Simulation summary

Calculations on the etch step (*O)2SiF2 + CF4(g) → (*O)SiF3 + *OCF3 (CF4 breaking the Si-O back bond) on low-quartz SiO2 (0001) surface capped with F at 9.7 atoms per nm² (1.44 nm² cell) with HSE06-D3(BJ)//r2SCAN+rVV10 (remark: r2SCAN+rVV10 missed its lab check on barriers) yield an E(TS) − E(adsorbed reactants) of 4.19 eV, a ΔE‡ measured from the separated reactants of 4.07 eV, a back-reaction barrier of 2.33 eV and an overall activation barrier ΔE‡ (largest uphill difference between any state and a subsequent one) of 4.19 eV.